DFT results

Pt2Bi5 (No. 15), (11-1) face by r2SCAN+rVV10 -> surface energy 0.71 J/m2
Ag2CdSiTe4 (No. 7), (100) face by DFT-r2SCAN -> surface energy 0.27 J/m2
DyGaO3 (Pnma), (001) surface by DFT-r2SCAN -> surface energy 1.59 J/m2
Ba2Cu2HfS5 (No. 12), (10-1) face by DFT-r2SCAN -> surface energy 0.37 J/m2
PbB2Se4 (No. 14), (001) face by DFT-r2SCAN -> surface energy 0.21 J/m2
La3Ir2 (No. 148), (21-31) face by DFT-PBEsol -> surface energy 0.91 J/m2
Zr5SiSb3 (No. 193), (0001) face by r2SCAN+rVV10 -> surface energy 1.66 J/m2
Sc2NiIr5B2 (No. 127), (110) face, spin-paired calculation by DFT-r2SCAN -> surface energy 2.41 J/m2
NaNdPt4 (No. 216), (100) face by r2SCAN+rVV10 -> surface energy 1.67 J/m2
CaLa4N4 (No. 87), (100) face by DFT-r2SCAN -> surface energy 0.72 J/m2
Pd4Zn (No. 166), (01-18) face by DFT-r2SCAN -> surface energy 1.51 J/m2
Cu2CoTeO6 (No. 24), (100) face by r2SCAN+U -> surface energy 1.39 J/m2